Simulation summary

Crystal; Symmetry; Case; Method; Remark; Result
β-SiC; -; P-H pair (P(Si)–Hᵢ), 3C polytype, charge 0, C3v symmetry, local vibrational mode: the 2nd highest of 4 found about its light atoms; PBEsol at r2SCAN's lattice; the defect has a further local mode, which wasn't calculated; harmonic wavenumber ν̃ 1359 1/cm
a shorted capacitor of polar (Pca21) Hf0.5Zr0.5O2 (111) between Ir(111) electrodes; -; 6 cation planes thick, ordered alloy, fcc Ir strained to fit the film, abrupt single-domain model, polarization counted from cubic fluorite, with 1/2 O removed and 1/2 N added for each outermost cation at its top interface, polarized away from the top interface; r2SCAN+rVV10; not checked against measurements; electron barrier shift ΔΦe at the upper interface (nonstoichiometric minus stoichiometric) -0.15 eV
reaction SiHCl3* → SiHCl2* + Cl* on Si-terminated IrSi(011) (axes b < a < c) precovered with 2.5 CH2CHCH2 per nm²; -; 1.57 nm² surface supercell; rev-vdW-DF2; "this method missed its lab check on clean surfaces' barriers; the barrier may be too high, as the path starts above the reactants' lowest state; the layer rearranges into a higher form than its reference, and a lower one may exist; the saddle is mainly another motion than the bond's breaking; further bonds break past the saddle"; "intrinsic activation energy of the surface step, from the adsorbed reactant 0.71 eV; reverse activation energy relative to the separately adsorbed products 1.69 eV; transition-state energy referenced to the vapor-phase reactant 0.33 eV"
gas-phase addition MoO2(acac)2 + BCl3 → MoO(BCl2O)(acac)2Cl; -; acac: acetylacetonate; r2SCAN-D4//ωB97X-D3(BJ); not checked against measurements; TS enthalpy at 298 K relative to separated reactants (singlet pathway, step 1 of 2) -21.6 kJ mol⁻¹
(1-102)-oriented α-phase Al₂O₃ (initially adsorbate-free) with 2 F substituted per O removed, at 4.1 O removed per nm²; -; surface unit cell of 1.22 nm²; HSE06//r2SCAN+rVV10; a rebuilt layer, which a real surface needn't reach; vacuum level shift relative to the unmodified surface, referenced to the electrostatic potential deep in the slab 1.66 eV
monolayer WSe₂ capped with amorphous HfO₂; -; "Hf atom (bonded to 6 O at 1.96 to 2.23 Å; 4.9 Å from the defect's centre; 2.9 Å into the amorphous HfO2 from the interface) at interstitial H (charge +1; 1.7 Å into the amorphous HfO2 from the interface) in a stack"; r2SCAN ΔSCF on HSE06+D3(BJ) geometries; "atoms' shifts narrowly missed their lab check; one small model of the interface; includes a wider rearrangement of the stack; the frozen core made Hf's shifts 21% too large in test molecules"; Hf 4f binding energy shift relative to the average inside the defect-free amorphous HfO₂ 0.21 eV
the aqueous cleavage of the Si-H bond of SiF3-H by HF2⁻ with NH4⁺; -; 3 further explicit waters, etchant at 1 mol/L, its parts already together, associative path; LC-ωPBE-D3(BJ)/SMD//B3LYP-D4; "this method missed its lab check; no saddle was found, so a constrained structure stands in for it"; free energy of TS1 (Si–O formation with H transfer) relative to the isolated reactants at 25 °C 33.1 kJ mol⁻¹
reaction Cu(dmap)2* → Cu(dmap)* + dmap* on Al-terminated θ-CuAl2(001) precovered with 16.4 H per nm²; -; 1.83 nm² cell, dmap: 1-dimethylamino-2-propoxide; RPBE//rev-vdW-DF2; "the surface itself rearranges; a bond is so stretched that an adsorbate may be little more than its pieces; the layer rearranges into a higher form than its reference, and a lower one may exist; an adsorbed state may be short-lived; it may split as it lands; may include a further rebuilding of the surface; the top lies below the separated reactants or products"; intrinsic activation energy of the surface step, from the adsorbed reactant -0.20 eV
Si₂CN₄; Aea2; C-site Mg; DD-RSH-CAM; this charge state isn't settled; "nearest-neighbor Mg-N distance (charge state +4) 2.12 Å; Mg off-site displacement, q = +4 3.01 Å; nearest-neighbor Mg-N distance (charge state +3) 2.11 Å; Mg off-site displacement, q = +3 2.89 Å; nearest-neighbor Mg-N distance (charge state +2) 2.10 Å; Mg off-site displacement, q = +2 2.82 Å"
amorphous HfO2 with 6.7 F per nm²; -; C atom (bonded to 2 H, O and C) of intact adsorbed EtOH, coverage 0.84 per nm²; r2SCAN ΔSCF on r2SCAN+rVV10 geometries; "its lab check passed, but had no case like this; one small patch, and a learned potential made the glass; the surface is metastable, as it has a lower form; a bond of the surface opens"; BE(C 1s) relative to E_vac of the surface prior to adsorption (single-line experimental calibration) 292.56 eV
a single O adatom on Mg(0001); -; -; PBEsol; not checked against measurements; E_ads (vs. isolated atom, negative = bound) -7.794 eV
BP; F-43m; Sn_P at the (111) CTB, ortho-twin, in the -1 charge state; r2SCAN (VASP); "not checked against measurements; uncertain by about 0.005 eV from the potential step across the fault"; dopant segregation energy at the site closest to the fault plane, taken from the side of the polar fault with the lower dopant energy, negative values meaning segregation is favored -0.164 eV